HSE gives C on Ga's site with added H near the interface of Al2O3 on GaN(0001) (depth 1.3 Å in the GaN, Ga-polar (0001) face against Al₂O₃, interface 1) (remark: one site in one model) a net spin moment (charge state 0) of 0.00 μB. HSE gives an As vacancy near the interface of Al₂O₃ on As-terminated In₀.₅Ga₀.₅As(001) (at 3.8 Å into In₀.₅Ga₀.₅As off interface 1, the As-terminated In₀.₅Ga₀.₅As (001) upper face bordering Al₂O₃, with bonds to 2 Ga and 2 In) (remark: one site in one model) a net spin moment (charge state +3) of 0.00 μB and a shortest distance across the vacancy, Ga-In (charge state +3) of 4.95 Å. HSE gives hydrogen at an interstitial site near the junction of orthorhombic-phase Hf₀.₅Zr₀.₅O₂(100) and amorphous Al₂O₃ (1.4 Å into the orthorhombic Hf0.5Zr0.5O2 from interface 1, bonded to 1 O + 1 Zr at charge +1, bonded to 2 Hf + 1 Zr at charge -2) (remark: one site in one model) a net spin moment (charge state -2) of 1 μB, a length of the H atom's shortest bond, to Hf (charge state -2) of 1.970 Å, an intrinsic atomic orbital (IAO) charge of the H atom (charge state -2) of -0.18 e and a largest Hirshfeld spin of one atom, on Zr (charge state -2) of 0.56 μB. HSE gives an As vacancy in the interfacial region between Al₂O₃ and the Ga-terminated GaAs(001) substrate (d = 1.7 Å from interface 1 on the GaAs side, upper GaAs (001) face with cation termination contacting Al₂O₃, 4×Ga coordination) (remark: one site in one model; the defect moves or rebonds away from this site) a net spin moment (charge state +1) of 0.00 μB and a shortest distance across the vacancy, Ga-Ga (charge state +1) of 2.38 Å. HSE gives nitrogen vacancy near the Si₃N₄/GaN(11̄00) interface (at a depth of 3.5 Å in amorphous Si₃N₄ from interface 2, 3-fold coordinated by Si) (remark: one site in one model) a net spin moment (charge state 0) of 1 μB, a shortest distance across the vacancy, Si-Si (charge state 0) of 2.60 Å and a largest Hirshfeld spin of one atom, on Si (charge state 0) of 0.35 μB. HSE gives V_Ga near the interface of Si₃N₄ on the polar faces of Al₀.₂₅Ga₀.₇₅N (Al₀.₂₅Ga₀.₇₅N side of interface 1 (metal face (0001), against Si₃N₄), 5.8 Å deep, coordinated by 4 N) (remark: one site in one model; the defect moves or rebonds away from this site) a net spin moment (charge state +3) of 0.00 μB and a shortest distance across the vacancy, N-N (charge state +3) of 1.27 Å. HSE gives Pb_Ga in free-standing monolayer GaS (remark: such sites, shapes and spins missed their lab check) a net spin moment (charge -1) of 0.0 μB, a distance from the Pb atom to its nearest neighbour, S (charge -1) of 2.74 Å and a Bader charge of the Pb atom (charge -1) of 0.82 e. HSE predicts that interstitial O near the interface of SiO₂ on Si₀.₇₅Ge₀.₂₅(110) strained to Si (9.2 Å into the Si0.75Ge0.25 from interface 2, bonded to 2 Si at charge 0) (remark: one site in one model) has a net spin moment (charge state 0) of 0.00 μB, a length of the O atom's shortest bond, to Si (charge state 0) of 1.617 Å and an intrinsic atomic orbital (IAO) charge of the O atom (charge state 0) of -0.92 e. HSE gives a single oxygen vacancy with an added NH unit near the amorphous SiO₂/amorphous InGaZnO₄ heterointerface (in the amorphous InGaZnO₄, 2.2 Å away from interface 1) (remark: one site in one model; the passivant doesn't stay bonded at the defect) a net spin moment (charge state +5) of 1 μB and a largest Hirshfeld spin of one atom, on N (charge state +5) of 0.56 μB. HSE gives interstitial-type B defect near the boundary of a SiO₂ layer on Si₃N₄ (1.1 Å into the amorphous Si3N4 from interface 2, bonded to 1 N + 2 O at charge +3, bonded to 1 N + 1 O + 1 Si at charge -1) (remark: one site in one model) a net spin moment (charge state -1) of 0.00 μB, a length of the B atom's shortest bond, to O (charge state -1) of 1.329 Å and an intrinsic atomic orbital (IAO) charge of the B atom (charge state -1) of 0.13 e. HSE gives a Si dangling bond (backed by one Ge, one O and one Si) with added Cl near the interface of SiO2 on Si0.5Ge0.5(001) strained to Si (0.7 Å from interface 2 on the Si₀.₅Ge₀.₅ side) (remark: one site in one model) a net spin moment (charge state 0) of 0.00 μB, a length of the Cl atom's shortest bond, to Si (charge state 0) of 2.038 Å and an intrinsic atomic orbital (IAO) charge of the Cl atom (charge state 0) of -0.27 e. HSE predicts that V_O near the SiO₂/polar-face 4H-SiC interface (model 3) (depth 3.8 Å in a-SiO₂ from interface 1, on Si-face 4H-SiC (0001), site with 2 Si bonds) (remark: one site in one model; its rebonding leaves an atom further out short of a bond) has a net spin moment (charge state +2) of 0.00 μB and a shortest distance across the vacancy, Si-Si (charge state +2) of 5.30 Å. HSE gives an O vacancy with added S near the interface of amorphous HfO2 on amorphous In2O3 (2.4 Å into the amorphous In2O3 from interface 1) (remark: one site in one model) a net spin moment (charge state +2) of 0.00 μB, a length of the S atom's shortest bond, to O (charge state +2) of 1.632 Å and an intrinsic atomic orbital (IAO) charge of the S atom (charge state +2) of 0.29 e. HSE gives interstitial O near the Al₂O₃/Ge(001) interface (0.6 Å into the Ge from interface 2, the lower (001) face of Ge against Al2O3, bonded to 2 Ge at charge 0, bonded to 1 Al + 2 Ge at charge -2) (remark: one site in one model) a net spin moment (charge state 0) of 0.00 μB, a length of the O atom's shortest bond, to Ge (charge state 0) of 1.737 Å and an intrinsic atomic orbital (IAO) charge of the O atom (charge state 0) of -0.80 e. HSE predicts that hydrogen interstitial near the heterointerface of an amorphous Al₂O₃ film on amorphous SiO₂ (distance to interface 1 = 3.6 Å, in a-SiO₂, CN(O) = 1 at q = +1, CN(Si) = 1 at q = -1) (remark: one site in one model) has a net spin moment (charge state 0) of 1 μB, an intrinsic atomic orbital (IAO) charge of the H atom (charge state 0) of 0.01 e and a largest Hirshfeld spin of one atom, on H (charge state 0) of 0.86 μB. HSE gives an O vacancy near the interface of HfO2/SiO2 on Si(001) (model 2) (0.6 Å into the a-SiO₂ layer from interface 3, its second interface with HfO₂, bonded to 1 Hf and 1 Si) (remark: one site in one model) a net spin moment (charge state +1) of 1 μB, a shortest distance across the vacancy, Si-Hf (charge state +1) of 3.54 Å and a largest Hirshfeld spin of one atom, on Si (charge state +1) of 0.54 μB. r²SCAN predicts that interstitially incorporated Mo in amorphous Ga₂O₃ (q = +4, ensemble mean over amorphous models, lowest-energy site in each) (remark: a learned potential made the glass; charge or spin leaves the guest in some cells) has a net spin moment of 1 μB. HSE gives oxygen vacancy near the HfO₂/Ge(001) interface (interface 1: HfO₂/top Ge(001) face, depth into amorphous HfO₂: 2.4 Å, site coordination: 3 Hf) (remark: one site in one model) a net spin moment (charge state +2) of 0.00 μB and a shortest distance across the vacancy, Hf-Hf (charge state +2) of 3.79 Å. HSE gives Bi on Mo's site in free-standing monolayer 2H-MoTe2 (remark: the spin is unsure; such sites, shapes and spins missed their lab check) a net spin moment (charge +1) of 2 μB and a net spin moment (charge 0) of 3 μB. HSE gives substitutional Si on the C site near the Al₂O₃/4H-SiC(0001) interface (3.2 Å into 4H-SiC from interface 2 (C face, (0001̄), 4H-SiC/Al₂O₃), site bonded to 4 Si) (remark: one site in one model) a net spin moment (charge state -2) of 0.00 μB, a length of the Si atom's shortest bond, to C (charge state -2) of 1.898 Å and an intrinsic atomic orbital (IAO) charge of the Si atom (charge state -2) of 0.09 e. HSE predicts that N replacing O near the interface between an Al₂O₃ overlayer and Al₀.₂₅Ga₀.₇₅N(0001) (Al₂O₃/Al₀.₂₅Ga₀.₇₅N interface #1 (Ga-polar, (0001)), 4.7 Å on the amorphous Al₂O₃ side, bonded to 3 Al) (remark: one site in one model) has a net spin moment (charge state +2) of 1 μB, a length of the N atom's shortest bond, to O (charge state +2) of 1.320 Å, an intrinsic atomic orbital (IAO) charge of the N atom (charge state +2) of -0.41 e and a largest Hirshfeld spin of one atom, on N (charge state +2) of 0.53 μB. HSE predicts that an O vacancy with added N near the interface of amorphous SiO2 on β-Ga2O3(-201) (1.0 Å into the β-Ga2O3 from interface 1) (remark: one site in one model) has a net spin moment (charge state +1) of 2 μB, a length of the N atom's shortest bond, to Ga (charge state +1) of 1.888 Å, an intrinsic atomic orbital (IAO) charge of the N atom (charge state +1) of -0.59 e and a largest Hirshfeld spin of one atom, on O (charge state +1) of 0.81 μB. HSE predicts that oxygen at an interstitial site near the junction of orthorhombic-phase Hf₀.₅Zr₀.₅O₂(100) and amorphous SiO₂ (0.2 Å into the orthorhombic Hf0.5Zr0.5O2 from interface 1, bonded to 1 Hf + 2 Zr at charge +1, bonded to 1 Hf + 2 Zr at charge -2) (remark: one site in one model; the defect moves or rebonds away from this site) has a net spin moment (charge state +1) of 1 μB, a length of the O atom's shortest bond, to Hf (charge state +1) of 2.117 Å, an intrinsic atomic orbital (IAO) charge of the O atom (charge state +1) of -0.82 e and a largest Hirshfeld spin of one atom, on O (charge state +1) of 0.62 μB. HSE predicts that an adatom of Pt on free-standing monolayer GaSe (remark: such sites, shapes and spins missed their lab check) has a net spin moment (charge -1) of 1 μB, a distance from the Pt atom to its nearest neighbour, Ga (charge -1) of 2.38 Å, a height of the Pt atom above the sheet's outer atomic plane (charge -1) of 0.04 Å, a Bader charge of the Pt atom (charge -1) of -0.46 e, a net spin moment (charge -2) of 0.0 μB and a distance from the Pt atom to its nearest neighbour, Se (charge -2) of 2.41 Å. HSE gives single Pt adatom on a freestanding 1T-ZrS₂ monolayer (remark: such sites, shapes and spins missed their lab check) a net spin moment (charge -1) of 1 μB, a distance from the Pt atom to its nearest neighbour, S (charge -1) of 2.33 Å, a height of the Pt atom above the sheet's outer atomic plane (charge -1) of 0.48 Å, a Bader charge of the Pt atom (charge -1) of -0.26 e, a net spin moment (charge -2) of 0.0 μB and a distance from the Pt atom to its nearest neighbour, S (charge -2) of 2.34 Å. RPBE-D3(0) on r2SCAN+rVV10 geometries gives single H atom on free-standing 1L h-BN with a 5-7-7-5 Stone–Wales defect (where it lands from above, the relaxed defect's two sides differing and one being called the upper) (remark: the atom heals the defect) a net spin moment of 1 μB. HSE predicts that carbon interstitial near the heterointerface of an amorphous Al₂O₃ film on amorphous InGa₃Zn₂O₈ (0.8 Å into the amorphous InGa3Zn2O8 from interface 2, bonded to 1 Ga + 2 O at charge +2, bonded to 1 Ga + 1 In + 1 O at charge 0) (remark: one site in one model) has a net spin moment (charge state +2) of 0.00 μB, a length of the C atom's shortest bond, to O (charge state +2) of 1.240 Å and an intrinsic atomic orbital (IAO) charge of the C atom (charge state +2) of 0.34 e. HSE gives an N vacancy near the interface of SiO₂ on the polar faces of Al₀.₂₅Ga₀.₇₅N (Al₀.₂₅Ga₀.₇₅N (0001̄) N-face against SiO₂, interface 2, 5.8 Å into Al₀.₂₅Ga₀.₇₅N, site bonded to 2 Al + 2 Ga) (remark: one site in one model) a net spin moment (charge state 0) of 1 μB, a shortest distance across the vacancy, Al-Ga (charge state 0) of 2.97 Å and a largest Hirshfeld spin of one atom, on Ga (charge state 0) of 0.21 μB. HSE gives C replacing O, plus added H, near the interface of an amorphous Al₂O₃ layer on amorphous InGaZnO₄ (in the amorphous InGaZnO₄, 6.3 Å away from interface 2) (remark: one site in one model) a net spin moment (charge state +3) of 0.00 μB. HSE predicts that oxygen interstitial near the heterointerface of an amorphous ZrO₂ film on amorphous Al₂O₃ (5.3 Å from interface 1 in a-ZrO₂, bonded to 3 Zr for q = +2 and to 3 Zr for q = -2) (remark: one site in one model; its depth differs with its charge) has a net spin moment (charge state -2) of 0.00 μB, a length of the O atom's shortest bond, to Zr (charge state -2) of 2.012 Å and an intrinsic atomic orbital (IAO) charge of the O atom (charge state -2) of -0.75 e. HSE gives oxygen vacancy near the a-La₂O₃/a-HfO₂ interface (distance to interface 1 = 0.5 Å, in a-HfO₂, nearest neighbors 2 × Hf, 2 × La) (remark: one site in one model) a net spin moment (charge state 0) of 0.00 μB and a shortest distance across the vacancy, Hf-Hf (charge state 0) of 3.34 Å. HSE gives a silicon vacancy near the interface of HfO₂/SiO₂ on Si₀.₇₅Ge₀.₂₅(001) coherently strained to Si (depth 1.6 Å in Si₀.₇₅Ge₀.₂₅ from interface 4, the lower (001) Si₀.₇₅Ge₀.₂₅ face in contact with SiO₂, bonded to 4 Si) (remark: one site in one model; the defect moves or rebonds away from this site) a net spin moment (charge state +1) of 1 μB, a shortest distance across the vacancy, Si-Si (charge state +1) of 2.98 Å and a largest Hirshfeld spin of one atom, on Si (charge state +1) of 0.53 μB.